First-principles data

crystal, space group, case, method, remark, result
O vacancy near the o-Hf0.5Zr0.5O2(100)/a-SiO2 interface, -, "layer: amorphous SiO2, distance from interface 2: 2.1 Å, bonded atoms: 2 Si", DFT-HSE06, one site in one model; a metastable level; this method missed its lab check, "thermodynamic transition level (+1/0) with respect to the valence band maximum of orthorhombic Hf0.5Zr0.5O2 0.57 eV; transition level below conduction band of orthorhombic Hf0.5Zr0.5O2 (+1/0) 5.00 eV; thermodynamic transition level ε(+1/0) relative to the valence band maximum of amorphous SiO2 1.07 eV; E_c − E(+1/0), amorphous SiO2 6.40 eV"
one added water molecule (whole or as two hydroxyls) in amorphous In-Ga-Zn oxide (In:Ga:Zn = 2:3:1), -, "at a site beside a void where it rests at charge 0 as two hydroxyls, with O bonded to Zn at 2.03 Å, In at 2.17 Å, In at 2.49 Å, and O bonded to Zn at 2.00 Å, In at 2.18 Å, In at 2.29 Å, Fermi level at the conduction band minimum, against water vapour", DFT-HSE06, "a learned potential made the glass; not checked against measurements, and a related check on crystals missed; without dispersion; one site in one model", defect formation energy E^f[X^q] for q = 0 -1.08 eV
the Al adatom on fcc Al(311), -, ideal cut, DFT-r2SCAN, this method missed its lab check; a lower path may exist; no saddle was resolved above the path's highest minimum; the saddle point is unconfirmed, "migration energy perpendicular to [0-11] 0.83 eV; Q (E_form + E_mig, diffusion ⊥ [0-11]) 1.03 eV"
"W (110), bare", -, "reaction [CH2O]* + HfI4 → I* + [CH2O]HfI3* at a full inhibitor layer of trimethoxy(propyl)silane (bound by Si(nPr)(OMe)3 → SiC5H13O2* + CH2O* + ½ H2; 2.0 per nm²), cell footprint 1.48 nm², gas pressure set to 10 Pa", transition-state theory on optB88-vdW//r2SCAN+rVV10, "not checked against measurements; from a constrained structure, not a true saddle; the product can fall back, so it assumes a further step that takes 1 s; the true top may be higher; with estimated vibrations", "log10(net TOF / s⁻¹) at 150 °C, without competing reactions -2.2; log10(net TOF / s⁻¹) at 250 °C, without competing reactions -2.4; log10(net TOF / s⁻¹) at 350 °C, without competing reactions -3.8"
pair of neutral K and Pb atoms in vacuum, -, "lowest state found, impact parameter b = 0, vs. E_cm", scalar-relativistic ωB97M-V, not checked against measurements, turning-point distance for a collision energy of 300 eV 0.890 Å; turning-point distance for a collision energy of 1000 eV 0.641 Å; turning-point distance for a collision energy of 3000 eV 0.4487 Å
"TiAl thermal ALD recipe (first pulse: TiCl4, second pulse: Al(C2H5)3, substrate: Al-terminated γ-TiAl(110))", -, "doses: 10 Pa for 2 s then 100 Pa for 10 s, with 5 s purges", a mean-field microkinetic model on optB88-vdW//rev-vdW-DF2 (worse than guessing on published processes), "this model missed its lab check; saturation is unsure, as dense layers rebuild the surface; growth, off the film's composition, with solid TiC favoured; the amount may depend on the film's assumed reach; the co-reactant alone keeps depositing its own metal; the outcome rests on a by-product's vapour pressure, which is very unsure", net Al atom uptake per ALD cycle at 300 °C 7.8 atoms/nm²; net Ti atom uptake per ALD cycle at 300 °C 2.7 atoms/nm²
hafnium monosilicide, "Pnma, no. 62", "exchange of a host Hf atom with a neighboring Hf vacancy, migration path of 3.38 Å, initial-to-final site vector (0.15, 0.5, 0.5) in crystal coordinates", LAK + a wind-force scattering model, the same calculation in r2SCAN missed its lab check; its sign is often wrong in transition metals, electron-wind coefficient K = Z*_wind ρ for current along the jump (negative for a push along the electron flow) -115 μΩ-cm
MoH* + H* -> Mo* + H2* on molybdenum(111), -, -, harmonic transition-state theory on rev-vdW-DF2, "this method missed its lab check on barriers; a lower minimum lies just before the saddle; only an estimate, as no saddle converged", log10 of the forward rate constant in site⁻¹ s⁻¹ at 200 °C and unit coverages 2.9; log10 of the forward rate constant in site⁻¹ s⁻¹ at 300 °C and unit coverages 4.9; log10 of the forward rate constant in site⁻¹ s⁻¹ at 400 °C and unit coverages 6.3
Ru(CO)2(PF3) + CO dissociation channel of the isolated Ru(CO)3(PF3) molecule, -, -, ωB97M-V//ωB97X-D3(BJ), not checked against measurements, dissociation energy at 0 K 1.68 eV
vapor-phase SiH2 insertion into a bond of MoOCl3 producing MoO(SiH2Cl)Cl2, -, -, transition-state theory with Eckart tunneling on PW6B95-D3(BJ)//ωB97X-D3(BJ), "the same calculation in ωB97M-V missed its lab check on rates; in ωB97M-V at 300 °C it's limited by collisions, so only an upper bound; overstated, as the saddle lies below the reactants; may be far slower at low pressure", common logarithm of the high-pressure limiting rate coefficient in cm³ molecule⁻¹ s⁻¹ at 100 °C -9.4; common logarithm of the high-pressure limiting rate coefficient in cm³ molecule⁻¹ s⁻¹ at 200 °C -9.3; common logarithm of the high-pressure limiting rate coefficient in cm³ molecule⁻¹ s⁻¹ at 300 °C -9.3; common logarithm of the high-pressure limiting rate coefficient in cm³ molecule⁻¹ s⁻¹ at 400 °C -9.2
α-cristobalite SiO2 (101) with silanol number α_OH = 4.9 nm⁻² (single silanols), -, "O atom (in C9H23Al2O2; bonded to C and 2 Al; one of 2 alike) of the adsorbed product of the step O-SiMe3* + [AlMe2(OiPr)]2 → O-Al2Me3(OiPr)2* + SiMe4 (earlier: SiMe3(NMe2) binds at O-H and loses NMe2 as HNMe2), adsorption density 0.61 nm⁻²", PBEsol ΔSCF on r2SCAN+rVV10 geometries, not checked against measurements; the product may have lower forms, core-level O 1s binding-energy shift (relative to O bonded to C and 2 Al in gaseous [AlMe2(OiPr)]2) 0.12 eV
"Cu (111), bare", -, "reaction Ta(NMe2)5 → C10H29N5Ta* + H* (by C-H scission; Ta(NMe2)5 = pentakis(dimethylamido)tantalum) at a full inhibitor layer of acetic acid (bound by AcOH → C2H3O2* + ½ H2; 6.7 per nm²), supercell area of 1.48 nm²", r2SCAN+rVV10, "the inhibitors move aside, over an unknown barrier", "d_TS(C–H), reacting atoms 1.82 Å; d_TS(H–Cu), reacting atoms 2.24 Å; d_TS(C–Cu), reacting atoms 3.33 Å"
H loss from (CH3)3CN* to give CH3C(CH2)(CH3)N* and H* on the Si-terminated (112) facet of tetragonal-phase MoSi2 already carrying 7.3 N adatoms per nm², -, A = 1.24 nm², RPBE//rev-vdW-DF2, the layer has a lower arrangement that the search missed; the surface itself rearranges; may include a further rebuilding of the surface, "E_TS(covered) − E_TS(clean), both relative to the gas phase 0.11 eV"
non-crystalline Ga-Zn oxide of metal composition Ga:Zn = 1:1, -, "O vacancy (charge +1; the missing O was bonded to 1 Ga and 3 Zn; nearest metals Ga at 1.8 Å, Zn at 2.1 Å, Zn at 2.7 Å, Ga at 2.8 Å and Zn at 3.1 Å)", DFT-r2SCAN, not checked against measurements; a learned potential made the glass; this form is never the stable one in HSE06, "square root of the second central moment of the full EPR spectrum due to In, Ga and H hyperfine interactions 116.8 mT; overall ESR hyperfine broadening from In, Ga and H nuclei (standard deviation σ, single dominant nucleus excluded) 4.5 mT; spin delocalization (participation ratio, fraction of the ~160-atom cell) 0.029"
ruthenium, "P6_3/mmc, no. 194", "freestanding 1.17-nm-thick (10-10)-oriented thin film, 10-atomic-layer slab, Ru-terminated on both sides with an unrelaxed first interlayer spacing of 0.78 Å", DFT-r2SCAN, "magnetic here, unlike the bulk, perhaps spuriously; functionals differ widely on its moments", maximum magnetic moment per atomic site 0.48 μ_B; minimum local magnetic moment (negative if antiparallel to the largest) -0.02 μ_B; net total of the atom-resolved magnetic moments (10-atom cell) 1.08 μ_B
aqueous oxidation of the Si-Si bond of Si(SiH3)2(OH)-SiH3 (a cluster model of silicon) by peracetic acid with HF, -, "3 further explicit waters, etchant at 1 mol/L, its parts already together, an alternative to the lowest path found, one-step oxidation", LC-ωPBE-D3(BJ)/SMD//B3LYP-D4, this method missed its lab check, Gibbs free energy barrier at 25 °C (largest rise from the reactants or any preceding minimum) 108.1 kJ/mol
anatase TiO2, I41/amd, "interstitial Zr, in the lowest form on its migration path", DFT-PBEsol, not checked against measurements, "ΔV_rel (q = +4, E_F = E_V) 26.0 Å^3; relaxation volume ΔV_rel of the +4 charge state, Fermi energy at the conduction band edge 21.2 Å^3"
gas-phase ion-pair formation e⁻ + InHMe → InH⁺ + CH3⁻ + e⁻, -, -, B2GP-PLYP-D3(BJ)//ωB97X-D3(BJ), not checked against measurements, "E_th (thermochemical, 0 K) 9.05 eV"
non-crystalline In–Ga–Zn oxide with [In]:[Ga]:[Zn] = 2:1:1, -, "O atom (bonded to 1 Ga and 2 Zn; to 1 Ga and 3 Zn without the defect; 3.32 Å from the defect) at an O vacancy (charge +2; the missing O was bonded to 1 In, 2 Ga and 1 Zn; nearest metals Ga at 2.1 Å, Ga at 2.2 Å, In at 2.7 Å, Ga at 3.0 Å and Zn at 3.1 Å)", DFT-r2SCAN, "not checked against measurements; a learned potential made the glass; includes a lasting rearrangement of the glass; without the cell's charged background, about 0.2 eV higher per unit of positive charge; with the core hole its sign may differ", "O 1s binding energy shift in the initial-state approximation, relative to the O mean in the pristine film -0.20 eV; ΔE_B(O 1s, initial state) with respect to the same site in the defect-free cell -0.08 eV"
substitutional N at the O site in a-InGaZnO with In:Ga:Zn = 1:3:2, -, "O site, first coordination shell in the undefected structure: 2 Ga (1.86, 1.89 Å) + 1 In (2.19 Å)", DD-PBE0, "a learned potential made the glass; not checked against measurements, and a related check on crystals missed; one site in one model; includes a lasting rearrangement of the glass", transition level ε(-1/+1) measured down from the CBM 1.75 eV; transition level ε(-1/+1) measured from the VBM 2.21 eV
amorphous InGaZnO4 generated with a cooling rate of 270 K/ps, -, "In atom (with a share of the trapped electrons; neighbours O at 2.16, 2.20, 2.25 and 2.30 Å; nearest metal Zn at 2.64 Å; 5.22 Å from the defect) at interstitial H (charge -1; as a hydroxyl; nearest metals Ga at 2.5 Å, Ga at 2.6 Å, Zn at 2.6 Å, Ga at 2.8 Å and Zn at 2.9 Å)", LAK ΔSCF on r2SCAN geometries, "not checked against measurements; a learned potential made the glass; it may ionize in a larger cell; metals trap two of the electrons, and in HSE06 such forms are almost never as stable as charge +1; without the cell's charged background, about 0.2 eV higher per unit of positive charge", In 3d core-level shift (CLS) from the mean In binding energy in the pristine film -0.76 eV
gaseous TiCp2, -, name: bis(cyclopentadienyl)titanium, ωB97M-V//ωB97X-D3(BJ), -, contribution of titanium 3d atomic orbitals to the molecular orbital that loses an electron on vertical ionization 84 %; contribution of titanium 4s atomic orbitals to the molecular orbital that loses an electron on vertical ionization 10 %; root-mean-square (RMS) radius of the orbital from which the electron is removed in vertical ionization 1.3 Å
beta-silicon nitride, -, "As_Si center, 1E20 defects/cm3 of charge -1, As shifted off its lattice site (interstitial-like, adjacent vacancy), no phonon scattering by carriers, direction-averaged", HSE06 (partly with r2SCAN force constants) + T-matrix and Boltzmann transport, the same calculation in r2SCAN missed its lab check on dopants that give free carriers; may not be converged in the phonon mesh; this method makes the pure crystal's conductivity far too high, lattice thermal conductivity κ_L at 300 K in the mass-only approximation for defect scattering 120 W/m-K
the reaction CHCC* → CCC* + H* on Ni/Si-terminated NiSi(111), -, -, harmonic transition-state theory on RPBE//rev-vdW-DF2, -, "log10 of the forward rate constant in s⁻¹ at 200 °C -4.7; log10 of the forward rate constant in s⁻¹ at 300 °C -1.5; log10 of the forward rate constant in s⁻¹ at 400 °C 0.8; 300 °C reverse rate constant per site at unit coverages, log10(k/s⁻¹) 3.5"
monoclinic hafnium oxide, "P2_1/c, no. 14", "N_i–H_i pair, total spin moment of 1 μB in the -1 charge state and 0 μB in the -2 charge state, with a metastable structure in the -2 charge state", HISS, one charge is never the lowest (negative U); the same atoms are lower as another defect; the host also self-traps holes; such values missed their lab check, "vertical luminescence energy for valence-band hole capture, initial defect charge -2 1.73 eV; Franck-Condon photoionization energy for hole release from charge -1 5.25 eV"
"Zn-Mo codoped zincblende GaN with 12.5% and 4.17% of the cations replaced, respectively", -, "no applied stress, one SQS realization with cell contents Ga40Zn6Mo2N48", r2SCAN+rVV10, -, effective coordination of Ga atoms 3.9; mean interatomic distance from Ga to its bonded neighbors 1.943 Å; effective coordination of Zn atoms 3.7; mean interatomic distance from Zn to its bonded neighbors 2.002 Å; effective coordination of Mo atoms 3.9; mean interatomic distance from Mo to its bonded neighbors 1.868 Å
pair of neutral Sc and Ni atoms in vacuum, -, "lowest potential curve found, separated-atom asymptote set to zero", scalar-relativistic r2SCAN, not checked against measurements, E_int at R = 0.2 Å 10899.3 eV; E_int at R = 0.25 Å 6659.1 eV; E_int at R = 0.3 Å 4266.4 eV; E_int at R = 0.35 Å 2874.2 eV; E_int at R = 0.4 Å 2029.9 eV; E_int at R = 0.45 Å 1481.4 eV
"Si(100)(2×1) with 0.5 ML NH2 and 0.5 ML H paired on each dimer, with NH2 confined to one side of the row", -, "Al atom (bonded to 2 C and Cl, and to N of the surface) of intact adsorbed AlMe2Cl, adsorption density 0.85 nm⁻²", PBEsol ΔSCF on r2SCAN+rVV10 geometries, not checked against measurements, Al 2p3/2 core-level shift (CLS) referenced to Al coordinated by 2 C and Cl in the free AlMe2Cl molecule -3.15 eV
a shorted capacitor of monoclinic (P21/c) ZrO2 (001) between Ti-ended TiN(111) electrodes, -, "8 cation planes thick, clamped to the polar phase's lattice, twofold axis a along the polar phase's long axis, rock-salt TiN strained to fit the film, abrupt single-domain model, planes counted from an interface, mean of both sides", r2SCAN+rVV10, not checked against measurements, N(E_F) in cation plane 1 0.23 per eV per cation; N(E_F) in cation plane 2 0.023 per eV per cation; N(E_F) in cation plane 3 0.0020 per eV per cation; N(E_F) in cation plane 4 0.00015 per eV per cation
bare RuAl(110), -, "B atom (bonded to 3 C, and to 2 Ru of the surface) of intact adsorbed BMe3, coverage 1.00 per nm²", RPBE ΔSCF on r2SCAN+rVV10 geometries, not checked against measurements, "core-level B 1s binding-energy shift (relative to B bonded to 3 C in gaseous BMe3, after adding the adsorbate-free surface's work function) -2.71 eV"
the gas-phase reaction PF3 + NH3 → PF2(NH2) + HF, -, -, CCSD(T)//PBE0-D3(BJ), not checked against measurements; the barrier from the reactants' complex may be much higher, one-step barrier height in enthalpy at 298 K with respect to the free reactants 120.9 kJ/mol
the gas-phase dissociative electron attachment e⁻ + SiH2(OH2) → SiH2⁻ + H2O, -, -, r2SCAN-D4//ωB97X-D3(BJ), not checked against measurements, "E_th (thermochemical, 0 K) -0.70 eV"